Calculated properties

CdSb2Se in P63mc was studied in r2SCAN+rVV10, where its net magnetic moment equals 0.00 μB/atom.
Rb2Po2O5 in Pba2 was studied in PBE0, where its formation energy equals -1.21 eV/atom.
Ba2HgAs2 in Pmmn was studied in r2SCAN, where its calculated band gap equals 0.34 eV.
Within r2SCAN+rVV10 with independent particles and HSE06's gap, at long wavelengths, Ca2CuZn2P3 in P63/mmc is found to have a long-wave birefringence by independent particles of 0.090 and a long-wave refractive index by independent particles of 3.10.
USi3 (uranium trisilicide) in Pm-3m was studied in r2SCAN, where its net magnetic moment equals 0.00 μB/atom.
PtSnS in P213 was studied in G0W0@r2SCAN (with r2SCAN's spin-orbit coupling added), where its calculated least direct gap by G0W0 with spin-orbit coupling equals 1.42 eV and its calculated excess of the least direct gap over the band gap by G0W0 with spin-orbit coupling equals 0.29 eV.
Hg3In2Se6 in Cm was studied in r2SCAN with spin-orbit coupling, where its band gap with spin-orbit coupling in r2SCAN equals 0.33 eV.
LaTc2Si2 in I4/mmm was studied in r2SCAN, where its density equals 7.04 g/cm³, its cohesive energy equals 5.79 eV/atom and its states at Fermi level equals 0.655 per eV per atom.
Hf2TiN2Cl2 in R3m was studied in r2SCAN+rVV10, where its width of the clear window above the lowest plasmon equals 0.00 eV, its width of the hyperbolic range of photon energy equals 0.10 eV, its chroma C* equals 12, its lightness L* equals 80, its redness a* equals 12 and its yellowness b* equals 4.
ZnP2S3 in P3 was studied in an independent-particle absorption spectrum (r2SCAN+rVV10, shifted to HSE06's gap), where its birefringence at 589 nm equals 0.296, its refractive index at 589 nm equals 2.48 and its calculated height of the onset of absorption above the band gap equals 0.43 eV.
Within r2SCAN+U, Li3UO4 in C2/m is found to have a formation energy of -2.76 eV/atom.
Within r2SCAN, YTaC2 in R-3m is found to have a volume of 13.2 Å³/atom.